| crystal | symmetry | case | experiment | functional | remark | net spin moment [μB/atom] |
|---|---|---|---|---|---|---|
| MnGe3SSe3 | Cm, No. 8 | - | - | BLYP | not the ground state | 0.62 |
| CrAlCa2F10 | P-1, No. 2 | at 3 GPa | - | HSE06 | - | 0.21 |
| Pd3Mn2Ge | P-3m1, No. 164 | at 6 GPa | - | MS-PBEl | - | 1.47 |
| MnGeO4 | C2/m, No. 12 | - | - | r²SCAN+rVV10 | - | 0.50 |
| OsCsBr6 | R-3m, No. 166 | at 1 GPa | - | LDA | - | 0.32 |
| Fe4Ni3Pt2 | Imm2 | - | - | r2SCAN | - | 1.69 |
| MoRaF6 | R-3m, No. 166 | -1% biaxial strain in the (11-20) plane | - | r²SCANh | - | 0.25 |
| MnFeO3 | P21/m, No. 11 | - | - | PBEsol+SOC | - | 1.40 |
| Mn2CaO5 | Pmmn, No. 59 | +3% uniaxial strain along [001] | - | AM05 | - | 0.00 |
| VHf3O8 | P-4m2, No. 115 | - | - | r2SCAN | - | 0.08 |
| Zn2CrS4 | I-42m | - | - | r²SCAN+rVV10 | - | 0.29 |
| Ni3Co | P-6m2, No. 187 | +0.5% biaxial strain in the (0001) plane | unstrained Ni3Co (Fm-3m): saturation moment per atom 0.9 μB (extrapolated to 0 K and infinite field, magnetic induction) | LDA | - | 0.86 |
| AlCo6Ni | P4/mmm, No. 123 | - | - | r²SCAN+rVV10 | - | 1.37 |
| AlFeOsTi | F-43m, No. 216 | +2.4% biaxial strain in the (001) plane | - | HSE12s | - | 0.75 |
| Mn2BaAs2O | P4/mmm, No. 123 | spins parallel | - | LDA | - | 1.02 |
| TaFeBa2O6 | P4/mmm, No. 123 | +1.6% biaxial strain in the (001) plane | - | HSE06 | not the ground state | 0.50 |
| CuMnSi | Cm, No. 8 | - | - | r2SCAN | - | 0.49 |
| In2Ce | Cmmm, No. 65 | - | - | r²SCAN+SOC | - | 0.00 |
| CmCl3 | P63/m, No. 176 | +2.4% shear strain between [11-20] and [1-100] | - | r2SCAN | - | 1.75 |
| Cr3Pd7 | C2/m | spins ferromagnetic | - | LDA | - | 0.95 |
| CoNi4La2Si3 | P-4m2, No. 115 | +5.4% shear strain between [100] and [001] | - | MS1 | - | 0.21 |
| In3AgNd | I4mm, No. 107 | - | - | PBEsol | - | 0.72 |
| Pd4RuTa | F-43m, No. 216 | - | - | MS-B86bl | - | 0.19 |
| WMnMg2O6 | P21/c, No. 14 | spins ferromagnetic | - | PBEsol+U | - | 0.50 |
| NpBaO3 | Pm-3m, No. 221 | - | - | PBEsol | - | 0.60 |
| Pt2CoMo | P4/mmm, No. 123 | - | - | r2SCAN | - | 0.67 |
| Ni3Pt3Co2 | Pm, No. 6 | - | - | rev-vdW-DF2 | - | 0.85 |
| NbMoGa6 | P4/mmm | on the lattice of NbMoAl6 | - | PBEsol | - | 0.07 |
| Sn3CoPd12 | P4/mmm, No. 123 | - | - | optPBE-vdW | - | 0.20 |
| VW2Te4Se2 | P3m1, No. 156 | - | - | PBEsol+SOC | - | 0.10 |
| Ni4Co5Ir | P3m1, No. 156 | - | - | r2SCAN | - | 1.27 |
| IrCd2O4 | P2/m, No. 10 | on the lattice of Mn2IrO4 | - | vdW-DF-cx | - | 0.00 |